isolated As⁰–Pt⁰ atom pair, lowest-lying state found, classical elastic scattering, repulsive part of the interaction, vs. relative kinetic energy by scalar-relativistic CCSD(T) (remark: not checked against measurements) -> MTCS at 100 eV 4.73 Å², MTCS at 300 eV 3.13 Å², MTCS at 1000 eV 1.77 Å², MTCS at 3000 eV 0.984 Å²
RuCp2 adsorbed on hydroxylated monoclinic ZrO2(-111), with 4.5 bridging OH per nm², not dissociated, surface concentration 0.75E14 cm-2 by rev-vdW-DF2//r2SCAN+rVV10 (remark: not checked against measurements) -> adsorbate binding energy E_b (more negative = stronger binding) -0.69 eV
nitrogen substituting for oxygen in amorphous indium gallium oxide with In:Ga = 1:1, on a threefold-coordinated O site with Ga (1.84, 1.84 Å) and In (2.18 Å) neighbors in the pristine host by DD-PBE0 (remark: a learned potential made the glass; not checked against measurements, and a related check on crystals missed; one site in one model) -> O vacancy filling energy relative to ½N2 (q = 0 empty, q = -1 filled, E_F at the CBM, negative if exothermic) -0.28 eV, O vacancy filling energy relative to ½N2 (q = +2 empty, q = -1 filled, E_F at the CBM, negative if exothermic) -0.72 eV
reaction MoH2Cp2* → MoHCp2* + H* on Si-terminated tetragonal MoSi2(112) by optB88-vdW//rev-vdW-DF2 (remark: this method puts whole depositions too far uphill) -> reaction energy with each species adsorbed separately -0.89 eV
cubic Y2O3 (Ia-3), pair made of silicon substituting for yttrium and a missing yttrium atom, charge -2, C1 symmetry, local vibrational mode: the 4th highest of 4, mainly a stretch of O-Si by DFT (r2SCAN) (remark: its lab check passed, but had no case like this) -> harmonic vibrational frequency 743 1/cm, wavenumber ν̃ in the harmonic approximation (Si-30 replacing Si-28 on the defect's Si site) 739 1/cm, harmonic vibrational frequency with ¹⁸O substituted for ¹⁶O at an O site 1.69 Å from the defect Si atom 722 1/cm
pyridine adsorbed on amorphous HfO2 with 6.7 OH per nm², not dissociated, surface concentration 0.84E14 cm-2 by ωB97M-V//r2SCAN+rVV10 (remark: not checked against measurements; one small patch, and a learned potential made the glass) -> adsorbate binding energy E_b (more negative = stronger binding) -1.47 eV
OH-terminated amorphous Al2O3 (7.2 OH nm⁻²), reaction SiPh(OMe)3 → SiPh(OMe)2* + OMe* (SiPh(OMe)3 = trimethoxy(phenyl)silane), 10 Pa gas pressure, 2.22 nm² cell by transition-state theory on rev-vdW-DF2//r2SCAN+rVV10 (remark: this method missed its lab check on sticking probabilities; one patch of a glass that a learned potential made; the slab has a lower form; with estimated vibrations) -> log10 k_fwd (k_fwd in s⁻¹, adsorbed reactant) at 250 °C 2.2
polar orthorhombic (Pca21) Hf0.5Zr0.5O2 with Sc on 6.25% of the cation sites and compensating vacancies on 1.56% of the O sites, (111) film at -2% biaxial strain, one quasi-random Hf15Zr15Sc2O63 cell, uniform polarization reversal through the tetragonal structure by DFT (LDA) (remark: not checked against measurements) -> ferroelectric switching energy barrier 32.8 meV per formula unit, energy of the switched state relative to the initial state, with the dopant sites unchanged 3.7 meV per formula unit, P_s along c (ΔP/2) 55.5 μC/cm2